First-principles data

We ran r2SCAN-L on a Ni substitutional on vanadium in tetragonal vanadium nitride (VN) (space group #109) (on 1 of 18 sublattice sites) and found that its calculated gap between filled and empty levels is 0.000 eV. When TiIrSi (space group P-62m) is calculated with PET-MAD-S 1.6 (machine-learned potential), the formation energy is -1.08 eV/atom. We ran r2SCAN+rVV10 on a sheet of InPbClI2 (space group Cmcm) (3 layers) and found that its electron affinity is 3.23 eV. When the (11-20) face of hexagonal Sr2Au2PAs (space group #187) (thickness t = 11.0 Å) is calculated with PBEsol, the ionization energy is 3.77 eV. We ran AM05 on a Ge substitutional on Sb in orthorhombic CeIrSb (space group #62) (on 1 of 8 sublattice sites) and found that its calculated gap between filled and empty levels is 0.000 eV. We ran HSE06 on an Ir substitutional on W in tetragonal tungsten trioxide (space group #130) (on 1 of 8 sublattice sites) and found that its calculated widest gap near the Fermi level is 0.620 eV, its calculated gap between filled and empty levels is 0.620 eV, its net spin moment of the cell is 3 μB and its largest spin moment on one atom is 1.355 μB. When WO3 (P21/c) is measured, the band gap is 2.8 eV (n-type). We ran PBEsol on the neutral As vacancy (next to 6 Hf) in trigonal HfZrSbAs (space group #164) (32 atoms per supercell) and found that its density of states within about 0.4 eV of the Fermi level is 0.467 states/eV per atom. We ran r2SCAN on Fe4Co3Pd (space group I41/amd) and found that its bulk modulus is 187 GPa. When V2OF4 (space group C2/c) is calculated with r2SCAN, the lattice constant a is 12.61 Å, the lattice constant b is 4.823 Å, the lattice constant c is 5.526 Å, the density is 3.953 g/cm³, the mean distance to the nearest neighbour is 1.892 Å and the β of the conventional cell is 104.3 °. When an ultrathin sheet of monoclinic BiSb3S3Te3 (space group #6) (1 layer thick) is calculated with HISS+SOC, the calculated band gap is 1.19 eV. We ran AM05 on triclinic Hf3Ni7 (space group #2) and found that its density of states within about 0.4 eV of the Fermi level is 0.685 states/eV per atom. We ran HSE06 on the (001) surface of pyrite-type FeTe2 (space group Pa-3) (12.4 Å film) (remark: doubtful: this k-mesh is coarse for a metal) and found that its ionization energy is 5.63 eV. We ran r2SCAN+SOC on Sn substituting for Al (6-fold site) in Y3Ag2Al7 (space group C2/m) (1 in 21) (remark: doubtful: it includes the strain energy of another functional's geometry) and found that its substitution energy is 0.44 eV. We ran r2SCAN on an Ag substitutional on Pt in tetragonal BaTiPt (space group #129) (on 1 of 8 sublattice sites) and found that its density of states within about 0.4 eV of the Fermi level is 1.087 states/eV per atom. We ran r2SCAN+D3(BJ) on a Na substitutional on Ca (site 1 of 2) in two-layer pseudowollastonite (calcium metasilicate) (on 1 of 6 sublattice sites) and found that its net spin moment of the cell is 1 μB and its largest spin moment on one atom is 0.093 μB. When monoclinic TaW2Mo8 (space group #12) is calculated with PBEsol, the formation energy is -0.05 eV/atom. When the (110) face of tetragonal Mn2FePdNi2 (space group #99) (thickness t = 7.7 Å) is calculated with r2SCAN, the net magnetic moment is 2.18 μB/atom. When Zn substituting for Pt in Nb2Mn3Pt (space group R-3m) (1 in 4) is calculated with PBEsol, the density of states within about 0.4 eV of the Fermi level is 1.139 states/eV per atom. We ran rVV10 on triclinic AuAs2OF11 (space group #1) (near pair) and found that its density of states within about 0.4 eV of the Fermi level is 0.088 states/eV per atom and its interaction energy of the pair (negative for attraction) is 0.526 eV. When monoclinic Mg5STeSe3 (space group #8) is calculated with GW (G0W0 from r2SCAN), the calculated band gap is 3.56 eV. When a Zn substitutional on Ga (site 3 of 3) in monoclinic Ga3AlAs4 (space group #4) (on 1 of 12 sublattice sites) is calculated with HSE06, the substitution energy is 0.63 eV. We ran PBEsol on the (010) surface of VCoNi2Si5 (space group Imm2) (5.7 Å film) and found that its work function is 4.83 eV. We ran PBEsol on the (11-20) surface of FeCoPtNi (space group R3m) (7.8 Å film) and found that its net magnetic moment is 1.39 μB/atom. When orthorhombic YSc3Sb3Te (space group #38) is calculated with r2SCAN, the calculated band gap is 0.00 eV. We ran r2SCAN+rVV10 on a neutral Li interstitial defect in cubic Cs2RbFeF6 (space group #225) (30-atom supercell, elemental reference states) (remark: doubtful: it includes the strain energy of another functional's geometry) and found that its formation energy is -1.12 eV. We ran LDA on the neutral Br vacancy (site 2 of 2) in monoclinic titanium dibromide (TiBr2) (space group #12) (36 atoms per supercell) and found that its net spin moment of the cell is 0.997 μB and its largest spin moment on one atom is 0.692 μB. We ran HSE06 on the (100) face of tetragonal MnFe8 (space group #139) (thickness t = 8.4 Å) (remark: doubtful: it includes the strain energy of another functional's geometry) and found that its surface energy is 1.85 J/m2. We ran r2SCAN on rhombohedral Pd3CuSe6 (space group #146) and found that its lattice constant a is 6.432 Å and its lattice constant c is 16.76 Å. When a Ti substitutional on In (site 2 of 5) in trigonal In5AlP2As4 (space group #156) (20% Ti substitution) is calculated with HSE06, the calculated gap between filled and empty levels is 0.000 eV, the net spin moment of the cell is 1 μB and the largest spin moment on one atom is 0.913 μB. We ran r2SCAN on Zn substituting for Cu (site 1 of 3) in AgCu3Al6 (space group P3m1) (1 in 12) and found that its lattice constant a is 4.173 Å, its lattice constant c is 10.24 Å, its mean distance from the doped site to its 11 nearest neighbours is 2.692 Å and its change in volume per atom is 0.864 %. We ran r2SCAN on the (001) face of tetragonal NbSn2 (space group #139) (thickness t = 9.3 Å) and found that its work function is 4.01 eV. When the (010) face of monoclinic ZrNbNiP (space group #11) (thickness t = 7.1 Å) is calculated with HSE06, the work function is 3.69 eV.